Calculated properties

At the PBEsol level, a (001) slab of CaLa4N4 (space group I4/m) (10.5 Å slab) shows a WF of 2.17 eV. At the EV93 level, a (100) slab of ZrPd5Ag2 (space group I4/mmm) (10.1 Å slab) shows a WF of 3.84 eV.